r2SCAN predicts that B replacing Si next to F replacing C in 4H-SiC (4H polytype, charge +2, on the Si site with 4 C at 1.88 to 1.89 Å and the C site with 4 Si at 1.88 to 1.90 Å, atom: C with 1 B at 1.63 Å and 3 Si at 1.91 to 1.92 Å, 1.6 Å from the defect) has a Bader charge of C (ground state) of -2.60 e and a change in the Bader charge of C (from the perfect crystal) of 0.13 e.
r2SCAN on r2SCAN+rVV10 geometries predicts that a C atom (in C6H18HfN3; bonded to 3 H and N; one of 6 alike) of the adsorbed product of the step N-H* + Hf(NMe2)4 → N-Hf(NMe2)3* + HNMe2 on β-Si3N4(10-10) surface with 4.5 NH2 and 4.5 NH groups per nm² (adsorbed at an areal density of 0.76/nm²) (remark: the product may have lower forms) has a Bader charge of C (ground state) of 0.40 e, a Bader charge of C (with the core hole, counting its charge) of -0.75 e, an adsorbate's gain of Bader electrons with the core hole (which overstates the charge transfer) of 0.09 and a range of the initial-state C 1s shifts over the like atoms (highest less lowest) of 0.34 eV.